First-principles data

With HSE06 ΔSCF on r²SCAN+rVV10 geometries, we obtain for an F atom (in HF, which has no bond to the surface; bonded to H; donating an H bond to O) of reacted SF4 (split into F2OS (with O from the slab, with no bond to the surface), HF (with H from the slab, with no bond to the surface) and F (on Al)) on amorphous Al2O3 with 7.2 OH groups/nm² (surface concentration Γ = 0.90 nm⁻²) (remark: not checked against measurements; one small patch, and a learned potential made the glass; the surface is metastable, as it has a lower form; other products may be lower) a core-level F 1s binding-energy shift (relative to F bonded to S in gaseous SF4, the mean over its unlike such atoms) of -3.26 eV.

Calculations on an F atom (bonded to C; F-C 1.37 Å; one of 4 alike) of intact adsorbed hexafluorobutadiene on clean CoSi2(111) surface with Si–Co–Si trilayer termination (surface concentration Γ = 0.91 nm⁻²) with r²SCAN ΔSCF on r²SCAN+rVV10 geometries (remark: not checked against measurements; at best metastable, as a reacted form is lower) yield a core-level F 1s binding-energy shift (relative to F bonded to C in gaseous C4F6, 1.31 Å from its heavy neighbour, after adding the adsorbate-free surface's work function) of -3.61 eV, an initial-state part of the F 1s shift (relative to F bonded to C in gaseous C4F6, 1.31 Å from its heavy neighbour, after adding the adsorbate-free surface's work function) of -1.22 eV and a final-state (screening) part of the F 1s shift (relative to F bonded to C in gaseous C4F6, 1.31 Å from its heavy neighbour, after adding the adsorbate-free surface's work function) of -2.39 eV.

With HSE06 ΔSCF on r²SCAN+rVV10 geometries, we obtain for an F atom (in F5Mo; bonded to Mo; 2.1 Å above the adsorbate-free surface's top heavy atom; one of 4 alike) of reacted MoF6 (split into F5H2MoN (with NH2 from the slab, with no bond to the surface) and F (on Si)) on β-Si3N4(0001) with 6.0 NH2 and 6.0 NH per nm² (coverage 0.67 per nm²) (remark: not checked against measurements; other products may be lower; less sure, as electrons probably drifted into a level that the hole pulls down) a core-level F 1s binding-energy shift (relative to F bonded to Mo in gaseous MoF6) of -4.16 eV.

With PBEsol ΔSCF on r²SCAN geometries, we obtain for the F(i)-O(i) associate in diamond-cubic germanium [Fd-3m] (at the measured lattice, charge +1, atom: F with 2 Ge at 1.88 to 1.99 Å, part of the defect) (remark: such values missed their lab check, which had only other elements; one k-point can split like atoms by about 0.3 eV) a core-level F 1s binding-energy shift (relative to interstitial F at charge -1) of 3.43 eV.

Calculations on an F atom (bonded to Mo, and to Hf of the surface) of intact adsorbed MoF6 on amorphous HfO2 with 6.7 OH groups/nm² (surface concentration Γ = 0.84 nm⁻²) with r²SCAN ΔSCF on r²SCAN+rVV10 geometries (remark: not checked against measurements; one small patch, and a learned potential made the glass; partly dissociated, with a bond stretched by over 18%; a bond of the surface opens) yield a core-level F 1s binding-energy shift (relative to F bonded to Mo in gaseous MoF6) of -4.04 eV, an initial-state part of the F 1s shift (relative to F bonded to Mo in gaseous MoF6) of -2.97 eV and a final-state (screening) part of the F 1s shift (relative to F bonded to Mo in gaseous MoF6) of -1.07 eV.

With PBEsol ΔSCF on r²SCAN+rVV10 geometries, we obtain for an F atom (bonded to Hf, and to Ru of the surface; one of 2 alike) of intact adsorbed HfF4 on Ru(0001)-(2×2) with 0.25 ML of O in hcp sites (surface concentration Γ = 0.99 nm⁻²) (remark: not checked against measurements) a core-level F 1s binding-energy shift (relative to F bonded to Hf in gaseous HfF4, after adding the adsorbate-free surface's work function) of -3.29 eV.

With r²SCAN ΔSCF on r²SCAN+rVV10 geometries, we obtain for an F atom (bonded to B; one of 3 alike) of intact adsorbed BF3 on (101) surface of α-cristobalite SiO2 bearing 2.4 trimethylsiloxy and 2.4 OH groups per square nanometer (surface concentration Γ = 0.61 nm⁻²) (remark: not checked against measurements; one of several forms of this termination) a core-level F 1s binding-energy shift (relative to F bonded to B in gaseous BF3) of -3.21 eV, an initial-state part of the F 1s shift (relative to F bonded to B in gaseous BF3) of -1.84 eV and a final-state (screening) part of the F 1s shift (relative to F bonded to B in gaseous BF3) of -1.37 eV.

With PBEsol ΔSCF on r²SCAN+rVV10 geometries, we obtain for an F atom (bonded to C; F-C 1.38 Å; one of 2 alike) of intact adsorbed hexafluorobutadiene on bare Rh(111) (coverage 1.01 per nm²) (remark: not checked against measurements) a core-level F 1s binding-energy shift (relative to F bonded to C in gaseous C4F6, 1.35 Å from its heavy neighbour, after adding the adsorbate-free surface's work function) of -3.68 eV.